Compound, Space group, Method, Result
Li3Ce2USe6, #12, r²SCAN shifted to the HSE06 gap, refractive index at 589 nm (along b) 2.40; refractive index at 589 nm (at 3° from a) 2.43; refractive index at 589 nm (nearly perpendicular to the ab plane) 2.48
Ag2PbAlF8, #2, r²SCAN shifted to the HSE06 gap, refractive index at 589 nm (at 5° from c) 1.18; refractive index at 589 nm (at 22° from a) 1.64; refractive index at 589 nm (at 26° from b) 1.78
Li2BaSnTe4, #121, r²SCAN+rVV10 shifted to the HSE06 gap, refractive index at 589 nm (across c) 3.03; refractive index at 589 nm (along c) 2.88
KSm(SO4)2, #2, r²SCAN shifted to the HSE06 gap, refractive index at 589 nm (at 22° from b) 1.64; refractive index at 589 nm (at 43° from a) 1.65; refractive index at 589 nm (at 46° from c) 1.66
Sr4N2Se, #63, r²SCAN shifted to the HSE06 gap, refractive index at 589 nm (along a) 2.62; refractive index at 589 nm (along b) 2.89; refractive index at 589 nm (along c) 3.04
Hf3TiO8, P-1, r²SCAN shifted to the HSE06 gap, refractive index at 589 nm (at 10° from b) 2.14; refractive index at 589 nm (at 26° from a) 2.22; refractive index at 589 nm (at 16° from c) 2.23
Gd3U2O10, #8, r²SCAN+U shifted to the HSE06 gap, refractive index at 589 nm (along b) 2.40; refractive index at 589 nm (at 9° from a) 2.41; refractive index at 589 nm (nearly perpendicular to the ab plane) 2.67
KPb2CuF8, #2, r²SCAN shifted to the HSE06 gap, refractive index at 589 nm (at 33° from b) 0.57; refractive index at 589 nm (at 45° from a) 1.38; refractive index at 589 nm (at 43° from c) 1.69